Calculated properties

r²SCAN+rVV10 predicts that amorphous Ge47Si13Sb9Te31 (remark: a learned potential made the glass) has a density of 5.139 g/cm³, a Young's modulus of 41.984 GPa, a mean coordination of 3.293, a mean bond length of 2.572 Å and a formation energy of 0.107 eV/atom. DFT (r2SCAN) predicts that amorphous Zr66.7Fe16.6Ni16.6 (remark: a learned potential made the glass) has a density of 7.01 g/cm³. r²SCAN+rVV10 predicts that a-Si₀.₈₃Ca₀.₁₇O₁.₇N₀.₀₉ (remark: a learned potential made the glass) has a density of 2.48 g/cm³. r²SCAN+rVV10 gives a-Te₅₃Sb₃₃Ge₁₄ (remark: a learned potential made the glass) a density of 5.795 g/cm³, a Young's modulus of 23.065 GPa, a mean coordination of 2.755, a mean bond length of 2.844 Å and a formation energy of 0.031 eV/atom. r²SCAN+rVV10 gives amorphous Sb19Ge5Te76 (remark: a learned potential made the glass) a density of 5.803 g/cm³, a Young's modulus of 20.983 GPa, a mean coordination of 2.583, a mean bond length of 2.861 Å and a formation energy of 0.044 eV/atom. r²SCAN+rVV10 gives a-Ta₂O₅-SiO₂ (molar ratio 90.5:9.5) (remark: a learned potential made the glass) a density of 7.21 g/cm³. r²SCAN+rVV10 predicts that a-Al₂O₃-Y₂O₃-SiO₂ (molar ratio 65.1:23.6:11.3) (remark: a learned potential made the glass) has a density of 3.726 g/cm³, a Young's modulus of 132.452 GPa, a mean coordination of the cations of 4.996, a mean bond length of 1.968 Å and a formation energy of -3.381 eV/atom. r²SCAN+rVV10 predicts that a-Se₆₉Ge₁₇Sn₁₄ (remark: a learned potential made the glass) has a density of 4.521 g/cm³, a Young's modulus of 16.987 GPa, a mean coordination of 2.617, a mean bond length of 2.459 Å and a formation energy of -0.222 eV/atom.